First-principles data

1. Fe<sub>2</sub>Rh<sub>3</sub> (P-3m1): r2SCAN+SOC orbital moments (spins along c, Fe) 0.059 μB, orbital moments (spins along a, Fe) 0.062 μB
2. SrCo<sub>2</sub>Ga (R-3m): r2SCAN+SOC orbital moments (spins along c, Ga) -0.004 μB, orbital moments (spins along a, Ga) 0.006 μB
3. Mn<sub>3</sub>RhAl<sub>4</sub> (P2/m): r2SCAN+SOC orbital moments (spins along [1 0 0.41], Rh) 0.003 μB
4. ZrTiCo (Imma): r2SCAN+SOC orbital moments (spins along b, Co) 0.023 μB, orbital moments (spins along a, Co) 0.025 μB